First-principles data

formula; symmetry; functional; result
tetragonal BaPdF₄; I4/mcm; DFT (r2SCAN); "ab-plane hole mass 9.6 m_0; hole effective mass along the c axis 34 m_0"
rhombohedral La₂CdGeO₆; R3̄; DFT (r2SCAN); "ab-plane hole mass 3.0 m_0; hole effective mass along the c axis 2.2 m_0"
triclinic C₁₇H₁₅FO₃S; P1̄; r2SCAN+rVV10; "hole eff. mass (6° from a) 4.2 m_0; hole eff. mass (13° from c) 15 m_0"
orthorhombic CsErZnTe₃; Cmcm; r2SCAN+rVV10; "hole effective mass along a 0.18 m_0; hole effective mass along the c axis 1.2 m_0; b-axis hole effective mass 2.5 m_0"
orthorhombic La₂Pr₂O₄Se₃; Amm2; DFT (r2SCAN); "hole effective mass along a 0.22 m_0; b-axis hole effective mass 1.2 m_0; hole effective mass along the c axis 7.8 m_0"
TlBeF3; Pnma; DFT (r2SCAN); "hole effective mass along a 3.4 m_0; b-axis hole effective mass 6.6 m_0; hole effective mass along the c axis 10 m_0"
trigonal Cs₃NaMo₂S₈; P3̄m1; r2SCAN+rVV10; "ab-plane hole mass 1.5 m_0; hole effective mass along the c axis 3.9 m_0"
NaAlB14; Imma; DFT (r2SCAN); "b-axis hole effective mass 0.59 m_0; hole effective mass along a 0.94 m_0; hole effective mass along the c axis 1.2 m_0"